Simulation summary

amorphous oxide with a metal composition of In:Ga:Zn = 2:1:3, O atom (bonded to 2 In and 2 Zn; 2.99 Å from the defect) at an O vacancy holding one H (charge +1; as H on metal; the missing O was bonded to 1 In, 1 Ga and 2 Zn; nearest metals Ga at 1.8 Å, Zn at 2.0 Å, Zn at 2.4 Å, In at 2.6 Å and Zn at 3.5 Å)
functional: r²SCAN
remark: not checked against measurements; a learned potential made the glass; without the cell's charged background, about 0.2 eV higher per unit of positive charge; with the core hole its sign may differ
ΔE_B(O 1s, initial state) with respect to the pristine-film O average: 0.09 eV
ΔE_B(O 1s, initial state) with respect to the same site in the defect-free cell: 0.24 eV

pristine tungsten (100) surface, one impact of a neutral 8 eV He atom, incident along the normal, on a line that passes 1.27 Å from W at the top and 1.01 Å from W 1.5 Å below the top, slab at 0 K, depths below the host's highest atom, negative above it
functional: r²SCAN molecular dynamics
remark: one trajectory, not a mean
projectile KE after 19.6 fs: 3.53 eV
projectile KE after 24.9 fs: 2.96 eV
projectile KE after 34.2 fs: 5.26 eV
projectile KE after 41.9 fs: 6.69 eV
projectile KE after 49 fs: 7.29 eV
projectile KE after 55.8 fs: 7.50 eV

MnP-type NiSi [Pnma], Ti on Ni's site
functional: GGA-PBEsol
remark: not checked against measurements
relaxation volume: 8.6 Å3
dE_f/dε for biaxial strain in the (001) plane, tension positive: -68 meV/%
dE_f/dε (uniaxial stress ∥ [100], tensile ε > 0): -32 meV/%

Si3N4 film on the Si(111) substrate, Si atom (bonded to 4 Si at 2.34 to 2.37 Å; 7.0 Å into the Si from the interface) in a stack
functional: PBEsol ΔSCF on HSE06 geometries
remark: atoms' shifts narrowly missed their lab check; one small model of the interface; the frozen core made Si's shifts 12% too large in test molecules
Si 2p BE shift (reference: mean Si⁰ peak position inside the Si layer): -0.01 eV
initial-state ΔBE(Si 2p) vs. mean line in the Si interior: -0.01 eV
final-state part of the Si 2p CLS (vs. Si interior mean): 0.00 eV

RhAl [Pm-3m], free-standing 0.44 nm diameter [111] nanowire, 6 atoms per repeat, as Al3Rh3
functional: r²SCAN
remark: magnetic here, unlike the bulk, perhaps spuriously; its moments gain little, and may vanish with more k-points
highest atom-resolved magnetic moment: 0.27 μB
min. on-site moment μ_min (negative if antiparallel to μ_max): 0.00 μB
net magnetic moment per 6-atom cell (sum of atomic moments): 0.81 μB

reaction 4 Zn(C2H5)2(g) + MoBr4(g) → Mo(s) + 4 Zn(C2H5)Br(g) + 4 C2H4(g) + 2 H2(g)
functional: ωB97M-V with measured sublimation enthalpies
remark: this method missed its lab check
ΔH_r at 298 K: -1.89 eV

pristine iridium (111) substrate, Cl atom (bonded to 3 Ir of the surface) of reacted MoOCl4 (split into Cl3MoO (on Ir) and Cl (on Ir)), coverage 0.98 per nm²
functional: PBEsol ΔSCF on r²SCAN+rVV10 geometries
remark: not checked against measurements; other products may be lower
Cl 2p3/2 BE shift (after adding the work function of the surface without adsorbates, reference: Cl attached to Mo in MoOCl4 vapor): -1.31 eV

4H-SiC [P63mc], As on Si's site next to O on C's site, 4H polytype, charge +2, spin 1/2, on the hexagonal site of C and the quasi-cubic site of Si, about Cs symmetry, nucleus: C with 4 Si at 1.87 to 1.89 Å, 4.64 Å from the atom with the most spin
functional: r²SCAN on HSE06 geometries
remark: in a test radical the isotropic part was over 25% off the all-electron value
carbon-13 contact hyperfine coupling: 14.0 MHz
dipolar ¹³C hyperfine coupling constant T (A∥ = a_iso + 2T): 2.64 MHz

gas-phase protolysis MoOF4 + HN(CH3)2 → MoO(N(CH3)2)F3 + HF
functional: ωB97M-V//ωB97X-D3(BJ)
remark: this method missed its lab check on transition metals' reaction enthalpies
enthalpy change from reactants to products at 298 K: 8.5 kJ mol⁻¹
reaction Gibbs free energy (T = 100 °C, p = 1 bar): 13.1 kJ mol⁻¹
reaction Gibbs free energy (T = 200 °C, p = 1 bar): 14.8 kJ mol⁻¹
reaction Gibbs free energy (T = 300 °C, p = 1 bar): 16.5 kJ mol⁻¹
reaction Gibbs free energy (T = 400 °C, p = 1 bar): 18.1 kJ mol⁻¹

reaction H2O* → OH* + H* on Si-terminated CoSi2(111) precovered with 5.4 SiCl per nm², 1.12 nm² cell
functional: r²SCAN+rVV10//rev-vdW-DF2
remark: not checked against measurements
surface reaction energy ΔE, each adsorbate in its own cell: -0.60 eV

amorphous phase of ScAl, melt-quenched
functional: GGA-PBEsol
remark: not fully relaxed; a learned potential made the glass
electronic density of states at the Fermi energy: 0.90 states/(eV atom)
energy above the Pm-3m crystal: 0.182 eV/atom

Ni2Al3 [P-3m1], interstitial Cl
functional: r²SCAN
remark: a host atom left its site as it relaxed
relaxation volume V_rel calculated with a supercell of 180 lattice sites: 16.1 Å3
nearest defect atom–Al distance: 2.16 Å
net atomic charge of the Cl defect atom from Bader analysis: -1.16 e